Computed values

The (01$\bar{1}$2) face of 1:2 ordered perovskite barium magnesium tantalum oxide was studied in DFT-r2SCAN (remark: may be polar), where its surface energy γ equals 1.59 J/m2.